Simulation summary

[r2SCAN] Sc2MgGa2 [P4/mbm], (201) surface: work function = 4.03 eV
[HSE06] W₂Ta₂O₁₁ [R3̄m, #166]: calculated energy gap = 4.34 eV
[r2SCAN] Ag2CdSnS4 [I-42m]: average volume per atom = 24.6 Å^3/atom
[r2SCAN, from the optical spectrum] Al₄ZnNi [I4₁/amd, #141], wavelength: 633, thickness: 10: ħω_p (Drude) = 7.02 eV
[the study of a defect (r2SCAN, against HSE06's band edges)] Al2CTe [I-42d], interstitial Co: defect formation energy at mid-gap under the most favorable growth conditions = 2.16 eV, midgap interstitial formation energy E_form relative to the elemental phase = 1.47 eV
[r2SCAN] rock salt tin selenide [Fm3̄m, #225]: ρ = 6.03 g cm⁻³, cohesive energy E_c = 3.30 eV/atom, total DOS at the Fermi energy = 0.013 per eV per atom; vs measured: SnSe (Pnma): density 6.179 g/cm³, cohesive energy 619 kJ/mol (heats of formation)
[r2SCAN] gamma-CuBr [F-43m]: shear modulus μ = 12 GPa, Young's modulus (Y) = 32 GPa
[r2SCAN] InGeO₃ [P3̄1m, #162]: ΔH_f = -1.66 eV/atom
[a learned potential, quasi-harmonic to first order, on a structure that the potential relaxed and DFT didn't] Sc₄As₃Se [Cmmm, #65]: direction-averaged linear CTE at room temperature (MLIP) = 10.0 ×10⁻⁶ K⁻¹, average coefficient of linear thermal expansion between 300 and 1000 K from a machine-learned interatomic potential = 10.5 ×10⁻⁶ K⁻¹, thermodynamic Grüneisen parameter at room temperature computed with a machine-learned interatomic potential = 1.47, MLIP-predicted isochoric thermal pressure coefficient at room temperature = 2.82 MPa/K, axial thermal expansivity along a at room temperature using a machine-learned force field = 10.6 ×10⁻⁶ K⁻¹, linear thermal expansion coefficient along the b axis at room temperature from a machine-learned potential = 9.6 ×10⁻⁶ K⁻¹
[r2SCAN+rVV10] BaSeF [C2/m, #12]: total magnetic moment per atom = 0.00 Bohr magnetons per atom
[r2SCAN+rVV10] Al₁₁O₁₅N [P1, #1]: total magnetic moment per atom = 0.00 Bohr magnetons per atom
[B3LYP] Cd15InSe16 [Im-3m]: average volume per atom = 24.4 Å^3/atom
[r2SCAN+rVV10] Sc₅Te₂ [Cmcm, #63], (001)-oriented surface: work function = 3.34 eV
[r2SCAN] Ce2NiAl4Ge2 [I4/mmm]: ΔH_f = -0.66 eV/atom
[r2SCAN+rVV10] Ti2V2C3 [C2/m]: ΔH_f = -0.84 eV/atom
[r2SCAN] InAg₅Y₁₂ [Immm, #71], (101)-oriented surface: surface formation energy = 1.06 J/m²
[HSE06] orthorhombic beryllium silicon nitride: calculated smallest direct band-gap energy E_g,dir = 6.67 eV
[r2SCAN] TlAu₄Sc₅ [P4/mmm, #123] (remark: −0.71 eV and −0.73 eV on other faces): energy of hydrogen adsorption with the regularized-restored SCAN (r²SCAN) functional = -0.931 eV
[r2SCAN] wurtz-stannite GaCd₂AgS₄: energy cost of the most favourable interchange of two atoms of different species = 0.29 eV
[r2SCAN] BaAuAs [P63/mmc], (11-23) surface: surface formation energy = 0.67 J/m²
[r2SCAN] MgZn2Te3 [Cc]: total magnetic moment per atom = 0.00 Bohr magnetons per atom
[r2SCAN] tantalum diphosphide (TaP₂) [C2/m, #12]: ρ = 8.44 g cm⁻³, energy above the lowest-energy combination of other phases = -59 meV atom⁻¹, cohesive energy E_c = 5.65 eV/atom, total DOS at the Fermi energy = 0.05 per eV per atom; vs measured: density 8.41 g/cm³ (NbAs2 type)
[r2SCAN] Ir₂FeU [P4/mmm, #123], (110)-oriented surface: work function = 4.04 eV
[a fit to the RPA's screening (on r2SCAN's bands)] Bi2In4S9 [P21/m]: inverse screening radius = 1.24 Å⁻¹